DFT results

Task: estimate the rev-vdW-DF2 result for Po6Bi4As2Se3 (space group C2/m).
Answer: calculated band-gap energy 0.00 eV